Calculated properties

At the r2SCAN meta-GGA level, an O atom (bonded to 2 In and 1 Ga; 2.55 Å from the defect) at an O vacancy holding two H (charge 0; as two H on metals; the missing O was bonded to 1 In and 2 Ga; nearest metals Ga at 2.0 Å, Ga at 2.2 Å, In at 2.3 Å, Ga at 2.8 Å and Ga at 3.5 Å) in amorphous In-Ga-O with In:Ga = 1:2 (remark: such values missed their lab check; a learned potential made the glass) shows a quadrupole coupling C_Q of ¹⁷O of 4.77 MHz and a field-gradient asymmetry η of 0.47.

At the harmonic transition-state theory on rev-vdW-DF2 level, the reaction SiH2I2* → SiH2I* + I* on Si-terminated PtSi(011) (axes b < a < c) precovered with 4.4 PF3 per nm² (1.58 nm² cell) (remark: this method missed its lab check on clean surfaces' barriers; the layer has a lower arrangement that the search missed; the surface itself rearranges; the layer rearranges into a higher form than its reference, and a lower one may exist; the search may have missed a lower arrangement of the layer; any barrier to entering the layer is left out) shows a log10 of the reaction probability per collision from the gas (300 °C, if the layer doesn't block it) of -5.9.

According to RPBE//rev-vdW-DF2, N adatom on the Mo(110) surface with an initial CH2CHCHCH2 areal density of 1.8 nm⁻² (A = 1.12 nm²) (remark: the same calculation in rev-vdW-DF2 missed its lab check on clean surfaces; the layer has a lower arrangement that the search missed) has a formation energy (against NH3(g) and H2(g)) of -0.68 eV and a change in adsorption energy from the clean surface (positive if weaker) of -0.10 eV.

At the HSE06 hybrid DFT level, antimony incorporated on the aluminum sublattice (Sb_Al) in rhombohedral LaAlO3 (energetically preferred configuration in each charge state) (remark: rough, as the host's stress is far from linear; not checked against measurements) shows a relaxation volume (charge 0) of 23.4 Å³, a slope of the formation energy with tensile biaxial strain in the (001) plane (charge 0) of -653 meV/% and a slope of the formation energy with tensile strain under uniaxial stress along [100] (charge 0) of -144 meV/%.

At the HSE06 hybrid DFT level, the aluminum–nitrogen complex (Al_B–N_B) in h-BN (at the measured lattice, charge +1, spin 1/2, about C1 symmetry, nucleus: N with 1 N at 1.34 Å, 1 B at 1.46 Å and 1 Al at 1.80 Å, 1.34 Å from the atom with the most spin) shows an isotropic ¹⁴N hyperfine coupling a of 4.11 MHz, an axial ¹⁴N hyperfine coupling b (A∥ = a + 2b) of 8.18 MHz, a quadrupole coupling eQVzz/h of ¹⁴N of 5.42 MHz, a field-gradient asymmetry η of 0.46, a net spin on the atom (in its Voronoi cell) of 0.146 electrons and a net s spin on the atom (in its PAW sphere) of 0.003 electrons.

According to TASK on r2SCAN geometries, Si3Ge (P-4m2) with Ga on 0.694% of the Si sites (2.5×10²⁰ cm⁻³) (ordered alloy, periodic array of neutral dopants, site beside 2 Si and 2 Ge, at the undoped r2SCAN lattice, site symmetry mm2, no spin-orbit coupling) (remark: not checked against measurements; another form is close in energy, and other methods may prefer it) has a shift of the valence band edge on doping (aligned at the host's cores) of 0.065 eV, a spectral weight kept by the valence band edge of 93 %, a share of the valence band edge on Ga of 2.4 %, a shift of the conduction band edge on doping (aligned at the host's cores) of 0.021 eV, a spectral weight kept by the conduction band edge of 99 % and a share of the conduction band edge on Ga of 0.3 %.

At the r2SCAN meta-GGA level, the tin–tantalum complex (Sn_Hf–Ta_Hf) in monoclinic HfO2 (P21/c) (charge state +1) (remark: such values missed their lab check, which had only other elements) shows an initial-state Hf 4f binding-energy shift from the perfect crystal (one atom 3.2 Å from the defect's centre) of 0.33 eV and an initial-state Hf 4f binding-energy shift from the perfect crystal (one atom 4.4 Å from the defect's centre) of 0.10 eV.

At the TASK on r2SCAN geometries level, Si-substituted AlAs (F-43m, Al-site dopant fraction 6.25%, dopant concentration 1.4×10²¹ cm⁻³) (periodic charge-neutral doping, pristine r2SCAN lattice constants, SOC not included) (remark: not checked against measurements) shows a Fermi level above the conduction band edge (undoped host with as many electrons in jellium) of 0.542 eV.

At the optB88-vdW on rev-vdW-DF2 geometries level, an ordered monolayer of the phosphonic acid C8H19O3P (R-PO(OH)2 → RPO3H* + H*, R = octyl, H* on a surface anion) on bare tetragonal SrTiO3(001), SrO-ended (4.95 molecules per nm², 3 per cell) (remark: this kind of calculation missed its lab check; such changes were mostly too negative) shows a change in work function on coating (the step in the vacuum level, with no band bending) of 1.76 eV.

At the CCSD(T) with a fixed core hole on r2SCAN+rVV10 geometries level, an N atom (bonded to H and 2 C) of gaseous ethylmethylamine (HNEtMe) (isolated molecule) shows a core-level N 1s binding-energy shift (relative to N bonded to 3 H in gaseous NH3) of -0.84 eV.

At the r2SCAN meta-GGA level, an In atom (with a share of the trapped electrons; neighbours O at 2.16, 2.21, 2.21 and 2.35 Å; nearest metal In at 3.00 Å; 1.96 Å from the defect) at an O vacancy (charge 0; the missing O was bonded to 4 In; nearest metals In at 1.7 Å, In at 2.0 Å, In at 2.5 Å, In at 2.9 Å and Zn at 3.7 Å) in In-Ga-Zn oxide (amorphous, 10:1:1 metal atomic ratio) (remark: not checked against measurements; a learned potential made the glass; with the core hole its sign may differ) shows an initial-state In 1s binding-energy shift (relative to its element's mean in the defect-free film) of 0.41 eV and an initial-state In 1s binding-energy shift (relative to the same atom without the defect) of 0.22 eV.

At the r2SCAN ΔSCF on r2SCAN+rVV10 geometries level, a Ti atom (in C6H18N3Ti; bonded to 3 N, and to 3 O of the surface) of the adsorbed product of the step O-H* + Ti(NMe2)4 → O-Ti(NMe2)3* + HNMe2 on β-phase Ga2O3 (010) facet with a hydroxyl layer of 5.8 terminally bound and 5.8 bridge-bonded OH per nm² (adsorbate coverage of 0.73 per nm²) (remark: not checked against measurements; the product may have lower forms; less sure for a transition metal in a compound) shows a core-level Ti 2p3/2 binding-energy shift (relative to Ti bonded to 4 N in gaseous Ti(NMe2)4) of 1.05 eV, an initial-state part of the Ti 2p3/2 shift (relative to Ti bonded to 4 N in gaseous Ti(NMe2)4) of 1.97 eV and a final-state (screening) part of the Ti 2p3/2 shift (relative to Ti bonded to 4 N in gaseous Ti(NMe2)4) of -0.92 eV.

According to r2SCAN+rVV10, initially bare W(110), after adsorbing 14.2 Br per nm² (0.85 nm² cell) (remark: a rebuilt layer, which a real surface needn't reach) has a mean Bader charge before the modification (lifted surface W bonded to 5 Br of the added atoms) of -0.07 e and a mean Bader charge after the modification (lifted surface W bonded to 5 Br of the added atoms) of 1.65 e.

According to RPBE//rev-vdW-DF2, the reaction Hf(NH3)CpCl* → Hf(NH3)(Cp)* + Cl* on Hf/N-terminated HfN(100) has an activation barrier from the adsorbed reactant of 0.46 eV.

At the HSE06 + one-dimensional multiphonon theory level, vanadium (V, which isn't a vacancy) on La's site in hexagonal La2O3 (P-3m1) (net spin 1 μB at charge +1 and 2 μB at charge 0) (remark: other routes probably dominate; depends on where the coupling is taken; such values missed their lab check badly, and real capture can be far faster) shows a direct multiphonon capture cross-section at 300 K (electron capture at charge +1) of 3.3e-15 cm², a direct multiphonon capture cross-section at 150 K (electron capture at charge +1) of 3e-15 cm², a direct multiphonon capture cross-section at 450 K (electron capture at charge +1) of 4.3e-15 cm², a direct multiphonon capture coefficient at 300 K (electron capture at charge +1) of 3.8e-08 cm³/s and an activation energy of the capture cross-section near 300 K (electron capture at charge +1) of 0.01 eV.

At the ωB97X-D3(BJ) level, the gas-phase protolysis MoH2(EtCp)2 + N2H4 → MoH2(NH2NH)(EtCp) + EtCpH (EtCpH: 1-ethylcyclopentadiene) shows a Mo-N distance (new bond in the first product) of 1.93 Å, a Mo-N Mayer bond order (new bond in the first product) of 1.26, a Hirshfeld charge on the Mo in the first product of 0.38 e, a H-C distance (new bond in the second product) of 1.11 Å and a H-C Mayer bond order (new bond in the second product) of 0.92.

According to HSE06 on r2SCAN geometries, Cr_Si at a 60-degree perfect dislocation in Si (Fd-3m) (Burgers vector 1/2⟨110⟩, line along ⟨110⟩, glide plane (111), core structure: glide set, with a 5/7 ring and its core atoms paired along the line, one defect per 15.4 Å of line) (remark: the same calculation in r2SCAN missed its lab check) has a binding energy to the dislocation (positive if they attract, Fermi level 0.23 eV above the valence band) of 1.43 eV and a binding energy to the dislocation (positive if they attract, Fermi level 0.73 eV above the valence band) of 1.43 eV.

At the HSE06 hybrid DFT level, the boron–boron complex (B_C–B_Si) in 3C-SiC (F-43m) (3C polytype, charge +1, spin 1/2, about Cs symmetry, nucleus: C with 4 Si at 1.88 to 1.90 Å, 3.09 Å from the atom with the most spin, mean of 2 alike) (remark: probably depends on the cell's size) shows an isotropic ¹³C hyperfine coupling a of 9.39 MHz, an axial ¹³C hyperfine coupling b (A∥ = a + 2b) of 8.24 MHz, a net spin on the atom (in its Voronoi cell) of 0.074 electrons, a net s spin on the atom (in its PAW sphere) of 0.003 electrons and a net p spin on the atom (in its PAW sphere) of 0.045 electrons.

At the rev-vdW-DF2 level, an ordered monolayer of the phosphonic acid C18H39O3P (R-PO(OH)2 → RPO3* + H2, R = octadecyl) on Al(111) (clean surface) (areal density 3.63 nm⁻², 1-molecule supercell) (remark: this kind of calculation missed its lab check; such changes were mostly too negative; a thicker slab binds a little more weakly) shows a change in work function on coating of -1.17 eV.

At the RPBE level, the (11-21)[1-100] symmetric tilt grain boundary in hcp Ti (pulled along its normal at 0 K with the lateral lattice held, 36-site bicrystal 5.1 Å across at its narrowest with boundaries 13 Å apart, 520 eV cutoff, strain counted from the clean bicrystal's length, tension positive) (remark: a lower structure of the boundary may exist; the cell's two boundaries interact) shows a normal stress (at 30% strain) of 15.9 GPa.

At the HSE06 hybrid DFT level, the lanthanum–hydrogen complex (La_Zr–H_i) in monoclinic ZrO2 (charge +1, spin 1/2, about C1 symmetry, nucleus: O with 2 Zr at 2.06 to 2.13 Å, 1 O at 2.10 Å and 1 La at 2.35 Å, with the most spin) (remark: a lower, rearranged state exists) shows a net p spin on the atom (in its PAW sphere) of 0.428 electrons.

According to r2SCAN+rVV10 on rescaled r2SCAN geometries, F trapped at a vacancy of Hf in HfC (Fm-3m) (F next to 5 Hf and 1 C, host C displaced off the lattice sites) (remark: not checked against measurements; the lone vacancy reconstructs, with host C displaced off the lattice sites) has a binding energy of interstitial F to the vacancy (positive if they attract, without zero-point energy) of 5.75 eV and a binding energy of interstitial F to the vacancy (positive if they attract, with zero-point energy from r2SCAN) of 5.76 eV.

At the rev-vdW-DF2 level, the reaction ZrCpCl3* + AlI3* → ZrCpCl2* + AlClI3* on Al-terminated D023-ZrAl3(110) (remark: this method missed its lab check; the saddle has no imaginary mode on a rigid slab; the saddle is mainly another motion than the bond's breaking; further bonds break past the saddle; the top lies below the separated reactants or products) shows an activation barrier from the separately adsorbed reactants of 0.38 eV.

According to HISS, arsenic incorporated on the oxygen sublattice (As_O) in ZnO (zinc oxide) (net magnetization 1 μB (q = +2), 2 μB (q = +1), metastable geometry for q = +2) (remark: one charge is never the lowest (negative U); a lower electronic state was found; this method missed its lab check) has a transition level above valence band (+2/+1) of 0.69 eV and a transition level below conduction band (+2/+1) of 2.77 eV.